First-principles data

| Compound | Symmetry | System | Functional | Remark | Result |
|---|---|---|---|---|---|
| C40 vanadium disilicide | P6_222 | - | TPSS | - | D(E) averaged from about 0.2 eV below to about 0.2 eV above E_F 0.573 states/eV per atom |
| CsCl-type LaIn | - | - | rVV10 | - | D(E) averaged from about 0.2 eV below to about 0.2 eV above E_F 0.614 states/eV per atom; ⟨v_F⟩ 3.288 10⁵ m/s; G_Hill 20.57 GPa; E_Hill 54.36 GPa; C11 61.81 GPa; C12 45.11 GPa |
| K2TaBr6 | Fm-3m | +2.4% uniaxial strain along [110], other dimensions held | r2SCAN+SOC | - | D(E) averaged from about 0.2 eV below to about 0.2 eV above E_F 0.874 states/eV per atom |
| Ta-Ni-Ga compound TaNiGa2 | P4/mmm | - | TM | - | D(E) averaged from about 0.2 eV below to about 0.2 eV above E_F 0.506 states/eV per atom |
| W-Co-Ag compound W2CoAg | Pmm2 | under 4 GPa | vdW-DF | - | D(E) averaged from about 0.2 eV below to about 0.2 eV above E_F 0.817 states/eV per atom; ⟨v_F⟩ 3.327 10⁵ m/s |
| Co-Pt compound Co3Pt2 | P-3m1 | biaxial ε_∥ = -1.5%, (0001) plane | DFT (PBEsol) | doubtful | D(E) averaged from about 0.2 eV below to about 0.2 eV above E_F 0.908 states/eV per atom; spin polarization near E_F -36.17 %; maximum atom-resolved spin moment 1.852 μ_B; energy difference ΔE with respect to the unstrained lattice 10.41 meV atom⁻¹ |
| platinum vanadium sulfide PtV2S6 | C2/m | - | SOGGA11 | - | D(E) averaged from about 0.2 eV below to about 0.2 eV above E_F 0.189 states/eV per atom |
| cesium dysprosium sulfide CsDyS2 | R-3m | - | hybrid DFT (HSE06) | - | D(E) averaged from about 0.2 eV below to about 0.2 eV above E_F 0.730 states/eV per atom; spin polarization near E_F -100 %; maximum atom-resolved spin moment 4.908 μ_B |